First-principles data

r2SCAN+rVV10 run on Er2CS (space group R-3m) finished: volume = 18.0 Å³ per atom
r2SCAN0, of the electrons alone, at long wavelengths run on Ga₄Ca₃O₉ (space group #35) finished: birefringence = 0.001, refractive index = 1.734
phonons alone in r2SCAN, at 300 K run on NbSmB₄ (space group #65), spin-orbit: if heavy finished: phonon-limited resistivity at 300 K in r2SCAN, with any correction for spin-orbit coupling = 29.39 μΩ cm, mean free path of electrons at 300 K in r2SCAN, with any correction for spin-orbit coupling = 13.8 nm
Boltzmann equation in r2SCAN run on NiY₂BaO₅ (space group #71) (remark: without scattering by spins) finished: ratio of the best direction's lattice thermal conductivity to the worst's at 300 K by the Boltzmann equation in r2SCAN = 1.54, lattice thermal conductivity in its worst direction at 300 K by the Boltzmann equation in r2SCAN = 2.71 W/(m K), mean lattice thermal conductivity at 300 K by the Boltzmann equation in r2SCAN = 3.44 W/(m K)
DFT (r2SCAN) run on Ca₂P₂Se₆ (space group #14), (011) facet finished: surface energy = 0.23 J/m²
r2SCAN+rVV10, from the Fermi surface run on Bi₂Sn₃In₂ (space group #58) finished: mean plasma frequency = 5.16 eV
DFT (r2SCAN) run on AlZnCdSbTe₂ (space group #8) finished: bulk modulus = 47 GPa
r2SCAN+rVV10 run on Zn₅Te₄Se (space group #44) finished: lattice thermal conductivity in its best direction at 300 K by the Boltzmann equation in r2SCAN = 12.16 W/(m K)
DFT (r2SCAN) run on 27R-SiC (space group #160), (112̄0) facet finished: ionization potential = 5.58 eV [experiment: SiC (cubic, F-43m): ionisation energy = 7 eV (photoemission threshold)]
AMSET without the carriers' screening of phonons (r2SCAN's bands fitted to HSE06's, with spin-orbit coupling) run on BiLuTe₃ (space group #160) finished: mobility of holes at 600 K by AMSET = 49 cm²/(V s), peak power factor with holes at 600 K by AMSET = 10.0 μW/(cm K²), Seebeck coefficient with 10¹⁹ holes per cm³ at 600 K by AMSET = 155 μV/K, peak figure of merit with holes at 600 K for an assumed lattice = 0.27, mobility of holes at 600 K by AMSET along the second-best axis = 61 cm²/(V s), rate at which polar phonons scatter holes in the pure crystal at 600 K = 134.4 per ps
isotropic Eliashberg theory in r2SCAN run on NbZrSi (space group #62) finished: superconducting temperature by isotropic Eliashberg theory in r2SCAN, with any correction for spin-orbit coupling = 0.0 K
linear response in r2SCAN run on Ru₂CaSi₂ (space group #139) finished: electron-phonon coupling λ = 0.16
HSE06, of the electrons alone, at long wavelengths run on CaGeTe₂ (space group #123) finished: birefringence = 0.304, refractive index = 4.572
DFT (PBEsol) run on Nb6Mo5Pt (space group Immm) finished: energy of formation = -0.21 eV per atom
DFT (r2SCAN) run on Al₃Hf₅N (space group #193) finished: ratio of the second-greatest to the greatest of the three principal plasma energies = 0.56, share of sunlight that a flat surface absorbs = 46 %, transmittance of daylight through a film 10 nm thick = 25 %, plasmonic quality −ε1/ε2 at 633 nm = 0.01, reflectance at 633 nm = 57 %, contrast of the reflectance between polarisations at 633 nm = 6 points
perturbation theory (r2SCAN) run on GeSi₂Te₆ (space group #15) finished: electronic permittivity, as AMSET was given it = 10.2